Simulation summary

Crystal, Space group, System, Method, Remark, Quadrupole coupling eQVzz/h of ¹⁷O [MHz], Net spin on the atom (in its Voronoi cell) [electrons]
alpha-Al2O3, -, "Fe_Al center, charge -1, spin 2, about C1 symmetry, nucleus: O with 3 Al at 1.80 to 1.92 Å and 1 Fe at 2.00 Å, 2.0 Å from the atom with the most spin", r²SCAN on HSE06 geometries, -, 1.83, 0.055
monoclinic ZrO2, P21/c, "Ge on Zr's site, charge -1, spin 1/2, about C1 symmetry, nucleus: O with 1 Ge at 1.87 Å and 2 Zr at 2.11 to 2.12 Å, 1.87 Å from the atom with the most spin", r²SCAN on HSE06 geometries, this charge is never the stable one, -3.08, 0.057